HSEsol predicts that Cu8In7AlSe8S8 (space group C2) has a density of 5.26 g/cm3 and an energy above the lowest-energy combination of other phases of 16 meV atom⁻¹.
DFT (PBEsol) predicts that B4 Ta1 W2 (space group Immm, #71) has a density of 14.44 g/cm3, an energy above the lowest-energy combination of other phases of 14 meV atom⁻¹ and a D(EF) of 0.31 per eV per atom.